Calculated properties

HISS predicts that an O vacancy near the interface of orthorhombic HfO2(100) on amorphous SiO2 (site 1.8 Å deep in the orthorhombic HfO2 layer from interface 1, bound to 3 Hf atoms) (remark: one site in one model; the same calculation in HSE06 missed its lab check) has a position of the 0/-2 level above the valence-band top of orthorhombic HfO2 of 5.78 eV.